{"compound": "cubic Li4Cl3F", "space_group": "Pm-3m, #221", "method": "PET-OMAD-S (machine-learned potential)", "remark": "doubtful: the cell and its end members may not have kept one structure", "formation energy referenced to the Fm-3m phases of LiF and LiCl [meV/atom]": 108.6}
{"compound": "orthorhombic ordered Sn0.25Ge0.75", "space_group": "Pmn21, #31", "system": "neutral Ge vacancy (VGe) (site 5 of 6), 32-atom supercell, Sn-rich conditions", "method": "DFT (r2SCAN)", "E_form [eV]": 1.91}
{"compound": "orthorhombic lead oxide (PbO)", "space_group": "Pmn21, #31", "system": "nanosheet, 4L", "method": "r2SCAN+rVV10", "electron affinity χ [eV]": 2.66}
{"compound": "tetragonal TiAl intermetallic", "space_group": "P4/nmm, #129", "system": "(100) surface plane, 5.6-Å-thick slab", "method": "vdW-DF-cx", "remark": "doubtful: it includes the strain energy of another functional's geometry", "γ_surf [J/m^2]": 1.87}
{"compound": "monoclinic ordered Zr0.5Ti0.5O2", "space_group": "P2/c, #13", "method": "SevenNet-0 (machine-learned potential)", "cell volume per atom [Å^3/atom]": 13.3}
{"compound": "W3TeSe5", "system": "nanosheet", "method": "DFT (r2SCAN)", "remark": "doubtful", "ionization energy [eV]": 5.05}
{"compound": "triclinic magnesium zinc telluride (MgZn5Te6)", "space_group": "P1, #1", "system": "As dopant on a Te site (AsTe) (site 6 of 6), site fraction 1/12", "method": "DFT (PBEsol)", "remark": "doubtful", "ΔE_sub [eV]": 1.34}
{"compound": "orthorhombic ordered WNbAs0.5P1.5", "space_group": "Fmm2, #42", "system": "neutral W on the Nb site (WNb), 24-atom cell, chemical potentials of the pure elements", "method": "DFT (PBEsol)", "E_form [eV]": 1.38}
{"compound": "Ni2AsI", "space_group": "P-6m2", "method": "DFT (PBEsol)", "remark": "doubtful: it includes the strain energy of another functional's geometry", "heat of formation [eV/atom]": -0.06}
{"compound": "triclinic ordered InGa0.5Al0.5Se1.5S1.5", "space_group": "P1, #1", "method": "DFT (PBE)", "heat of formation [eV/atom]": -0.58}
{"compound": "rhombohedral SnSb2Te4", "space_group": "R-3m, #166", "system": "nanosheet, 2L", "method": "hybrid DFT (HSE06)", "theoretical band-gap energy [eV]": 0.59}
{"compound": "MoN", "space_group": "I4/mmm", "system": "(110) surface, 8.0 Å film", "method": "PET-OMat-S (machine-learned potential)", "γ_surf [J/m^2]": 1.65}
{"compound": "tetragonal nickel boride (Ni2B)", "space_group": "I4/mcm, #140", "method": "WC", "DOS near EF (about ±0.2 eV) [states/eV per atom]": 0.606}
{"compound": "trigonal ordered MgS0.5Se0.5", "space_group": "P3m1, #156", "system": "(11-20) surface plane, 4.1-Å-thick slab", "method": "HSE06@PBE", "ionization energy [eV]": 7.15}
{"compound": "tetragonal ordered Sc0.5Al0.5N", "space_group": "I41/amd, #141", "method": "PET-MAD-S 1.6 (machine-learned potential)", "heat of formation [eV/atom]": -1.75}
{"compound": "LiF", "space_group": "I4/mmm", "system": "Cd substituting for Li, under +0.5% of biaxial strain in the (001) plane, 1 in 16", "method": "DFT (LDA)", "remark": "doubtful: it includes the strain energy of another functional's geometry", "ΔE_sub [eV]": 6.72}
{"compound": "monoclinic ordered W0.5Mo0.5Si2", "space_group": "C2/m, #12", "system": "(100) surface plane, 3.9-Å-thick slab", "method": "PET-MAD-S 1.6 (machine-learned potential)", "γ_surf [J/m^2]": 2.09}
{"compound": "tetragonal TiRuNiAl intermetallic", "space_group": "P4mm, #99", "system": "(110) surface plane, 8.7-Å-thick slab", "method": "DFT (PBE)", "γ_surf [J/m^2]": 1.85}
{"compound": "orthorhombic ordered W0.8Mo0.2", "space_group": "Fmmm, #69", "system": "(010) surface plane, 4.5-Å-thick slab", "method": "SevenNet-l3i5 (machine-learned potential)", "γ_surf [J/m^2]": 3.18}
{"compound": "beta-MoSi2", "space_group": "P6222", "method": "hybrid DFT (HSE06)", "theoretical maximum bandgap in the neighbourhood of the Fermi energy [eV]": 0.573, "theoretical HOMO-LUMO energy gap ΔEHL [eV]": 0.573}
{"compound": "rhombohedral ordered In0.5Al0.5GaO3", "space_group": "R3, #146", "method": "DFT (LDA)", "remark": "doubtful", "harmonic mean of the directional hole effective masses [m_0]": 1.601}
{"compound": "platinum silicide (PtSi)", "system": "(010)-cut slab, approximately 7 Å thick, with Co on the outermost Pt sites", "method": "DFT (PBE)", "DOS near EF (about ±0.2 eV) [states/eV per atom]": 0.604, "near-EF spin polarization [%]": -20.14, "maximum local spin moment [Bohr magnetons]": 0.190}
{"compound": "orthorhombic barium titanium platinum oxide (Ba4Ti2PtO10)", "space_group": "Cmce, #64", "system": "neutral Ti vacancy (VTi), 34-atom cell, chemical potentials of the pure elements", "method": "r2SCAN+rVV10", "remark": "doubtful: it includes the strain energy of another functional's geometry", "E_form [eV]": 13.69}
{"compound": "trigonal copper iodide (CuI)", "space_group": "P3m1, #156", "method": "PBE+D3(BJ)+SOC", "CBM effective mass [m_0]": 0.22, "expt.": "CuI (cubic (Td)): electron mass 0.3 m_e (single crystal)"}
{"compound": "orthorhombic Ga3Al3As2Sb4", "space_group": "C222, #21", "method": "RPBE", "remark": "doubtful", "CBM effective mass [m_0]": 0.08}
{"compound": "monoclinic ordered WS0.5Se1.5", "space_group": "C2/m, #12", "system": "nanosheet, 2L", "method": "PET-MAD-S 1.6+D3(BJ) (machine-learned potential)", "cleavage energy [J/m^2]": 0.47}
{"compound": "trigonal GaIn2P2Sb", "space_group": "P3m1, #156", "system": "neutral P vacancy (VP) (next to 1 Ga and 3 In), 24-atom supercell", "method": "DFT (PBEsol)", "remark": "doubtful: the moment doesn't fit the electron count, so bands are partly filled on this k-mesh", "total spin magnetic moment of the cell [Bohr magnetons]": 0.750, "maximum local spin moment [Bohr magnetons]": 0.073}
{"compound": "BN", "space_group": "P-6m2", "system": "sheet, 2 layers", "method": "DFT (LDA)", "remark": "doubtful", "ionization energy [eV]": 6.14}
{"compound": "monoclinic Sn2TiS4Se2", "space_group": "C2/m, #12", "system": "nanosheet, 1 ML", "method": "DFT (LDA)", "DOS near EF (about ±0.2 eV) [states/eV per atom]": 0.186}
{"compound": "PtNiSi2", "system": "(010) film, about 12 Å thick (on the ordered crystal's own axes), with Co for the outermost Pt", "method": "DFT (PBE)", "work function Φ [eV]": 4.62}
{"compound": "hexagonal NbSiC2", "space_group": "P63mc, #186", "system": "Ta dopant on a Nb site (TaNb), site fraction 1/8", "method": "PW91", "DOS near EF (about ±0.4 eV) [states/eV per atom]": 0.392}
{"compound": "CaBGeP", "system": "(100)-cut slab, thickness: approx. 8 Å, indexing: ordered cell, substitution: Zr for outermost Ge", "method": "HSEsol", "ionization energy [eV]": 3.49}